Computed values

adsorbed HN(CH₃)₂ on the Mo–Si-terminated t-MoSi₂(110) surface (t = tetragonal)
functional: rev-vdW-DF2
remark: this method missed its lab check
adsorption energy E_ads (negative = bound): -1.37 eV
ΔE_form with CH₄, NH₃ and H₂ gases as the energy reference: 0.52 eV

SiPh(OMe)3 adsorbed on Si0.5Ge0.5(100)-(2×1), with one H on each dimer atom, coverage 0.41 per nm², intact
functional: r2SCAN+rVV10
remark: not checked against measurements; one random arrangement of the alloy
adsorption energy (negative if bound): -0.54 eV

CH₄ adsorbed on the clean La₂O₃(0001) surface of the hexagonal phase, non-dissociative adsorption, θ = 0.83 nm⁻²
functional: HSE06-D3//r2SCAN+rVV10
adsorption energy (negative if bound): -0.27 eV

SiMe3(NHSiMe3) adsorbed on β-Si3N4(0001) with 6.0 F and 6.0 NH per nm², non-dissociative adsorption, θ = 0.67 nm⁻²
functional: rev-vdW-DF2//r2SCAN+rVV10
remark: not checked against measurements
adsorption energy (negative if bound): -0.48 eV

N/β-Ga₂O₃(010) (bare surface), adsorbate loading of 0.73 per nm²
functional: RPBE-D3//r2SCAN+rVV10
remark: not checked against measurements; the surface is metastable, as it has a lower form; a bond of the surface opens
adsorption energy (negative if bound): -2.49 eV
E_ads (vs. ½ N₂): 2.57 eV

imidazole adsorbed on 4H-SiC(0001), with one OH on each top Si atom, non-dissociative adsorption, θ = 1.02 nm⁻²
functional: rev-vdW-DF2//r2SCAN+rVV10
remark: not checked against measurements; an idealized termination
adsorption energy (negative if bound): -0.46 eV

HCHO adsorbed on the α-quartz SiO₂ (0001) surface (9.7 geminal silanols nm⁻²), non-dissociative adsorption, θ = 0.70 nm⁻²
functional: HSE06-D3//r2SCAN+rVV10
remark: the same calculation in r2SCAN+rVV10 missed its lab check; at best metastable, as a reacted form is lower in r2SCAN+rVV10
adsorption energy (negative if bound): -0.34 eV

WCl₅ on unpassivated MgO(100), non-dissociative adsorption, θ = 0.71 nm⁻²
functional: HSE06-D3//r2SCAN+rVV10
remark: not checked against measurements; a bond of the surface opens
adsorption energy (negative if bound): -3.52 eV

aniline adsorbed on chlorinated rutile TiO2(110), with 2.6 terminal Cl and 2.6 bridging Cl per nm², coverage 0.87 per nm², intact
functional: ωB97M-V//r2SCAN+rVV10
remark: not checked against measurements; depends on the slab's thickness
adsorption energy (negative if bound): -1.82 eV

TiCl₄/diamond(100)-2×1 (bare, symmetric dimers), non-dissociative adsorption, θ = 0.99 nm⁻²
functional: HSE06-D3//r2SCAN+rVV10
remark: the same calculation in r2SCAN+rVV10 missed its lab check; partly dissociated, with a bond stretched by over 18%
adsorption energy (negative if bound): -2.19 eV

O2 adsorbed on bare Ge(100), with buckled dimers (p(2×2)), coverage 0.78 per nm², intact
functional: r2SCAN+rVV10
remark: this method missed its lab check; at best metastable, as a reacted form is lower in r2SCAN+rVV10
adsorption energy (negative if bound): -1.68 eV

AsH₃ on the 2×1 reconstructed Si(100) surface terminated by one Cl per dimer atom, non-dissociative adsorption, θ = 0.85 nm⁻²
functional: r2SCAN+rVV10
remark: not checked against measurements
adsorption energy (negative if bound): -0.15 eV

SiF3N(CH3)2 adsorbed on Si-terminated CoSi2(111)
functional: optB88-vdW//rev-vdW-DF2
remark: the same calculation in rev-vdW-DF2 missed its lab check
adsorption energy E_ads (negative = bound): -0.62 eV
E_f vs. CH₄(g), NH₃(g), SiH₄(g), HF(g) and H₂(g): -3.41 eV

Mo(PhEt)2 adsorbed on Mo(110) precovered with 9.1 NH per nm², 1.75 nm² cell, PhEt: ethylbenzene
functional: r2SCAN+rVV10//rev-vdW-DF2
remark: the same calculation in rev-vdW-DF2 missed its lab check on clean surfaces; the program warned about an electronic state
adsorption energy E_ads (negative = bound): -1.06 eV

adsorption structure of W(CO)₆ on bare, non-hydroxylated α-Al₂O₃(0001), non-dissociative adsorption, θ = 0.73 nm⁻²
functional: HSE06-D3//r2SCAN+rVV10
remark: not checked against measurements
adsorption energy (negative if bound): -1.38 eV

XeF2 adsorbed on bare monoclinic ZrO2(-111), coverage 0.75 per nm², intact
functional: HSE06-D3//r2SCAN+rVV10
remark: not checked against measurements; at best metastable, as a reacted form is lower in r2SCAN+rVV10
adsorption energy (negative if bound): -0.88 eV